r2SCAN predicts that Zr5MnFe4 in P4/mmm has a shear modulus of 45.7 GPa, an E of 120 GPa, a Poisson ratio of 0.32, a crystallographic density D$_{x}$ of 7.27 g/cc, a bulk modulus of 109 GPa and an A^U of 0.49.
r²SCAN+U gives DyMn$_{2}$O$_{5}$ in Pbam, #55 a shear modulus of 91.9 GPa, an E of 235 GPa, a Poisson ratio of 0.28, a crystallographic density D$_{x}$ of 6.70 g/cc, a bulk modulus of 172 GPa and an A^U of 0.35. As measured, it has a density of 6.6 g/cm³ (X-ray).